Simulation summary

Calculations on Hf substituting for Ta in TaRu3Al2 in P4/mmm (1 in 4) with LDA (remark: doubtful: it includes the strain energy of another functional's geometry) yield a substitution energy E_sub of -0.31 eV.
With HSE06, we obtain for Sb_Ge in tetragonal GeSi₄ in I4₁/a, No. 88 (1/8 substitution) (remark: doubtful: it includes the strain energy of another functional's geometry) a substitution energy E_sub of 1.16 eV.
Calculations on Cd_Sb (8-fold site) in tetragonal YbMnSb₂ in P4/nmm, No. 129 (1/16 substitution) with PET-OMat-S+D3(BJ) (machine-learned potential) yield a substitution energy E_sub of 0.25 eV.
Calculations on Mg_Zn in monoclinic RbLiZnO₂ in C2/m, No. 12 (1/6 substitution) with HSE06 yield a substitution energy E_sub of -2.03 eV.
With rev-vdW-DF2, we obtain for As substituting for Te (site 1 of 2) in Hf5S2Se6Te2 in P3m1 (1 in 6) (remark: doubtful: it includes the strain energy of another functional's geometry) a substitution energy E_sub of 0.93 eV.
With MACE-MPA-0 (machine-learned potential), we obtain for Fe_Pd in monoclinic Ta₂PdS₆ in C2/m, No. 12 (1/5 substitution) (remark: doubtful: it includes the strain energy of another functional's geometry) a substitution energy E_sub of 0.46 eV.
Calculations on N_O (site 1 of 2) in rhombohedral CaNi₄O₈ in R3̄m, No. 166 (1/16 substitution) with r2SCAN+rVV10 (remark: doubtful: it includes the strain energy of another functional's geometry) yield a substitution energy E_sub of 3.11 eV.
With MACE-MPA-0 (machine-learned potential), we obtain for Pb_Sr in orthorhombic Sr₂CuO₃ in Immm, No. 71 (1/10 substitution) a substitution energy E_sub of 3.73 eV.
With LDA, we obtain for Ta_Sn in D019 Ti₃Sn in P6₃/mmc, No. 194 (1/6 substitution) (remark: doubtful: it includes the strain energy of another functional's geometry) a substitution energy E_sub of 2.01 eV.
Calculations on Cu_Co in rhombohedral Co₃NiAs₃S₅ in R3, No. 146 (1/6 substitution) with SevenNet-0 (machine-learned potential) yield a substitution energy E_sub of 1.16 eV.
With HSE06, we obtain for Lu substituting for La in La3Pt4 in R-3 (1 in 12) (remark: doubtful: it includes the strain energy of another functional's geometry) a substitution energy E_sub of -0.06 eV.
Calculations on Ge_Bi in β-KP₂BiSe₆ (1/4 substitution) with PBEsol (remark: doubtful: it relaxed to a cell whose proportions differ from the given one's by over 8%) yield a substitution energy E_sub of 1.28 eV.
With MACE-MPA-0 (machine-learned potential), we obtain for O_N (site 2 of 2) in triclinic Ga₆N₂PAs₃ in P1, No. 1 (1/4 substitution) a substitution energy E_sub of -2.78 eV.
Calculations on Sn_Ga in tetragonal Ir₃Ga₂Al in P4/mmm, No. 123 (1/8 substitution) with PBEsol yield a substitution energy E_sub of 1.23 eV.
With TM, we obtain for Ag substituting for Ni in MgNi2 in Fd-3m (1 in 16) (remark: doubtful: it includes the strain energy of another functional's geometry) a substitution energy E_sub of 0.80 eV.
With HSE06, we obtain for Rh_Re in cubic ReSTe in F4̄3m, No. 216 (1/16 substitution) (remark: doubtful: it includes the strain energy of another functional's geometry) a substitution energy E_sub of 0.78 eV.
Calculations on Ag_Zr in tetragonal Co₂ZrSi₂ in I4/mmm, No. 139 (1/5 substitution) with AM05 (remark: doubtful: it includes the strain energy of another functional's geometry) yield a substitution energy E_sub of 3.80 eV.
With HSE06, we obtain for Cd_In in tetragonal Ca₂Au₃InAl₄ in P4̄m2, No. 115 (1/4 substitution) a substitution energy E_sub of 0.21 eV.
Calculations on Cu_Ni in hexagonal Ni₃N (1/18 substitution) with r2SCAN yield a substitution energy E_sub of 0.40 eV.
Calculations on Si_As in monoclinic Ga₄P₂AsSb in Pm, No. 6 (1/4 substitution) with rMS-RPBEl (remark: doubtful: it includes the strain energy of another functional's geometry) yield a substitution energy E_sub of 1.06 eV.
With r2SCAN+SOC, we obtain for Sb_Zn in chalcopyrite ZnSiAs₂ (1/16 substitution) (remark: doubtful: it includes the strain energy of another functional's geometry) a substitution energy E_sub of 3.61 eV.
Calculations on Sn_Sb (site 3 of 5) in trigonal Ga₄Al₂AsSb₅ in P3m1, No. 156 (1/20 substitution) with PBEsol yield a substitution energy E_sub of 0.88 eV.
Calculations on Zr substituting for Ti in TiB2 in P-3m1 (1 in 18) with LDA (remark: doubtful: it includes the strain energy of another functional's geometry) yield a substitution energy E_sub of 0.76 eV.
Calculations on Cd_Bi (3-fold site) in pilsenite (Bi₄Te₃) in R3̄m, No. 166 (1/16 substitution) with AM05 (remark: doubtful: it includes the strain energy of another functional's geometry) yield a substitution energy E_sub of 0.98 eV.
Calculations on Sn substituting for Ti (site 1 of 2) in HfTi2VN4 in P4mm (1 in 8) with r2SCAN+D3(BJ)-ATM (remark: doubtful: the cells may be in different spin or electronic states, so their differences needn't come from the stated change) yield a substitution energy E_sub of 5.55 eV.
With r2SCAN, we obtain for Ir_Ru in cubic La₅Ru₃Al₂ in I2₁3, No. 199 (1/12 substitution) a substitution energy E_sub of -1.03 eV.
Calculations on Zn_Ga in cubic W₃Ga in Pm3̄n, No. 223 (1/8 substitution) with PBEsol yield a substitution energy E_sub of 0.52 eV.
Calculations on Sb_As in tetragonal Ca₃AsClBr₂ in P4/mmm, No. 123 (1/4 substitution) with r2SCAN+rVV10 yield a substitution energy E_sub of 0.85 eV.
With PBEsol, we obtain for P_C (site 2 of 2) in cubic Si₈C₇Ge in F4̄3m, No. 216 (1/28 substitution) (remark: doubtful) a substitution energy E_sub of 0.47 eV.
Calculations on Zn_Sn in cubic TiRhCoSn in F4̄3m, No. 216 (1/8 substitution) with r2SCAN+rVV10 (remark: not the ground state) yield a substitution energy E_sub of 0.27 eV.
With vdW-DF3-opt1, we obtain for Cd_In in orthorhombic Y₂Sc₃InN₆ in Pmmm, No. 47 (1/4 substitution) (remark: doubtful: it includes the strain energy of another functional's geometry) a substitution energy E_sub of 1.06 eV.
With LDA, we obtain for Co_Ag in trigonal Ag₂IrF₆ in P3̄1m, No. 162 (1/6 substitution) (remark: doubtful: it includes the strain energy of another functional's geometry) a substitution energy E_sub of -0.74 eV.